Calculated properties

- ordered Mg0.5Hg0.5Te (C2/c): r2SCAN+rVV10 E_form -0.54 eV atom⁻¹
- Ba4ScPu3O12 (Im-3m): r²SCAN E_form -3.32 eV atom⁻¹
- Nb2VW8 (C2/m): r²SCAN E_form -0.06 eV atom⁻¹
- MgZr2Ni2 (P4/mbm): r²SCAN E_form -0.37 eV atom⁻¹
- Mn3CrTe4 (P-3m1): r²SCAN E_form -0.48 eV atom⁻¹
- Ni8SiAs2 (C2/m): r²SCAN E_form -0.26 eV atom⁻¹
- Ga2Po5 (I4/m): r2SCAN+rVV10 E_form -0.17 eV atom⁻¹
- SrGa4Sn4 (P4_2/nmc): r²SCAN E_form -0.10 eV atom⁻¹
- Pd6AgSn (P4/mmm): r²SCAN E_form -0.26 eV atom⁻¹
- CuCr2(P2O7)2 (P2_1/c): r2SCAN+U E_form -2.32 eV atom⁻¹
- Na2NpF8 (I4/mmm): r2SCAN+U E_form -3.08 eV atom⁻¹
- CaTeO3 (Pca21): r2SCAN+rVV10 E_form -2.13 eV atom⁻¹ [expt.: CaTeO3 (phase not stated): formation enthalpy -1123 kJ/mol]
- Cs2LaPuS4 (P2/m): r2SCAN+rVV10 E_form -2.07 eV atom⁻¹
- iron palladium (P4/nmm): r²SCAN E_form -0.12 eV atom⁻¹
- Ba2AlMoO6 (I4/mmm): r2SCAN+U E_form -2.90 eV atom⁻¹
- LiTl2ScBr6 (P2_1/c): r2SCAN+rVV10 E_form -1.52 eV atom⁻¹
- Y3AlSe2 (Immm): r2SCAN+rVV10 E_form -1.51 eV atom⁻¹
- Sc2PtAl3 (P6_3/mmc): r²SCAN E_form -0.89 eV atom⁻¹
- ScGaS3 (Pnma): r²SCAN E_form -1.50 eV atom⁻¹
- TaBS (R-3m): r2SCAN+rVV10 E_form -1.04 eV atom⁻¹
- WTe3SeBr (P-1): r2SCAN+rVV10 E_form -0.26 eV atom⁻¹
- C13H16N4O2 (P21212): r2SCAN+rVV10 E_form -0.19 eV atom⁻¹
- (NH4)4P2O7 (C2/c): r2SCAN+rVV10 E_form -1.09 eV atom⁻¹
- Fe4Rh5Pt (P4/mmm): r²SCAN E_form -0.18 eV atom⁻¹
- Ba5Al6 (P-6m2): r²SCAN E_form -0.27 eV atom⁻¹
- LaYCo17 (R3m): r²SCAN E_form -0.03 eV atom⁻¹
- RbNpV2O8 (C2/m): r²SCAN E_form -2.75 eV atom⁻¹
- EuGdV2O8 (I-4m2): r²SCAN E_form -3.11 eV atom⁻¹
- PuTiBr6 (C2/m): r2SCAN+U+rVV10 E_form -1.62 eV atom⁻¹
- VMn2Zn (P4/mmm): r²SCAN E_form -0.25 eV atom⁻¹
- CaAg9Sn2 (R-3m): r²SCAN E_form -0.03 eV atom⁻¹
- LaGaBiSb (C222_1): r2SCAN+rVV10 E_form -0.77 eV atom⁻¹